First-principles data

* TiBaTe3 (space group #20): HSE06 hybrid DFT calculated band gap with spin-orbit coupling 0.00 eV
* ZnNi3La2P4 (space group #115): r2SCAN meta-GGA mean Bader charge (La) 1.57 e, mean Bader charge (Ni) -0.06 e, mean Bader charge (Zn) 0.48 e, mean Bader charge (P) -0.86 e
* SiAs (space group R-3m): r2SCAN+rVV10 distance to the next valence band 1.19 eV
* BiSO3F (space group #11): r2SCAN meta-GGA (remark: elastically unstable) elastic constant (C11) 68.0 GPa, elastic constant (C12) 7.5 GPa, elastic constant (C13) 8.0 GPa, elastic constant (C22) 135 GPa, elastic constant (C23) 14.5 GPa, elastic constant (C33) 75.5 GPa
* In2ScBiO6 (space group #146): r2SCAN meta-GGA elastic constant (C11) 264 GPa, elastic constant (C12) 147 GPa, elastic constant (C13) 111 GPa, elastic constant (C33) 187 GPa, elastic constant (C44) 59.6 GPa, elastic constant (C14) 4.0 GPa
* AuPdRhZr (space group #47): r2SCAN meta-GGA resistivity times mean free path along worst axis 50.8 ×10⁻¹⁶ Ω m²
* Pt9Sc2Y (space group #123): r2SCAN meta-GGA mean Bader basin volume (Y) 12.0 Å³, mean Bader basin volume (Sc) 9.1 Å³, mean Bader basin volume (Pt) 18.3 Å³
* Bi2Ga (space group #191): r2SCAN+rVV10 volume 28.8 Å³ per atom